Crystal	Case	Method	Remark	Result
OH-terminated α-cristobalite SiO<sub>2</sub>(101) bearing 4.9 single Si–OH groups per square nanometer	C atom (in C8H12Ir; bonded to 2 H and 2 C; one of 4 alike) of the adsorbed product of the step O-H* + Ir(EtCp)(cod) → O-Ir(cod)* + EtCpH (cod = 1,5-cyclooctadiene), adsorbate coverage of 0.61 per nm²	r2SCAN on r2SCAN+rVV10 geometries	the product may have lower forms	Bader atomic charge q(C) in the electronic ground state 0.04 e; final-state Bader charge of C, including the core-hole charge -1.07 e; adsorbate Bader electron gain in the core-hole state (overstates charge transfer) 0.10; range of initial-state C 1s core-level shifts among like atoms (max − min) 0.12 eV
bare Ru(0001) surface	C atom (in C6H13S; bonded to 3 H and C) of reacted HexSH (split into C6H13S (on Ru) and H (on Ru)), adsorbate coverage of 0.99 per nm²	r2SCAN on r2SCAN+rVV10 geometries	other products may be lower	Bader atomic charge q(C) in the electronic ground state -0.04 e; final-state Bader charge of C, including the core-hole charge -1.11 e; adsorbate Bader electron gain in the core-hole state (overstates charge transfer) 0.39